{"compound": "gaseous Ta(NEt)F3", "system": "name: (ethylimido)trifluorotantalum", "method": "binary-encounter-Bethe (BEB) theory on Hartree-Fock orbitals with an ωB97M-V threshold", "remark": "not checked against measurements; Hartree-Fock's electronic state may differ from DFT's", "σ_max (total electron-impact ionization) [Å²]": 13.3, "incident electron energy at maximum ionization cross section [eV]": 93}